Computed values

We ran PBEsol ΔSCF on r2SCAN+rVV10 geometries on a surface O atom (bonded to Si, and to Ga of the adsorbate; 0.5 Å below the adsorbate-free surface's top heavy atom) beside reacted GaMe3 (split into C2H6Ga (on O) and CH3 (on Si)) on a-SiO2 with CH3 bonded to surface Si at 4.1 groups/nm² (surface coverage 0.69 nm⁻²) (remark: its lab check passed, but had no case like this; one small patch, and a learned potential made the glass; other products may be lower) and found that its oxygen 1s ionisation energy referred to the adsorbate-free surface's vacuum level after calibration against a single measured line is 536.04 eV and its O 1s binding energy shift relative to the substrate peak is -1.27 eV.